Calculated properties

Calculations on the (10-10) surface plane of h-RuZrP (P-62m, no. 189) (d_slab = 16.7 Å) with PBEsol yield a ⟨d_NN⟩ of 2.511 Å, a z_max − z_min of the slab's atomic positions of 15.40 Å and a shortest interatomic distance of 2.409 Å. Calculations on a sheet of BN with PBEsol yield an a-axis length of 2.505 Å and a thickness d from the bottommost to the topmost atom of 0.000 Å.